Computed values

Formula & Symmetry & Functional & Unscreened Drude plasma energy [eV] & Lowest plasmon excitation energy [eV] & Interband transition threshold [eV] & Solar energy absorption of an opaque layer [%] & Luminous transmittance of a 10 nm thick film [%] & Average imaginary part of the interband relative permittivity (800–2500 nm) \\
\hline
Cu$_3$Li$_4$KF$_{12}$ & Im$\bar{3}$ & DFT-r2SCAN & 0.16 & 22.66 & 3.24 & 92 & 94 & 0.11 \\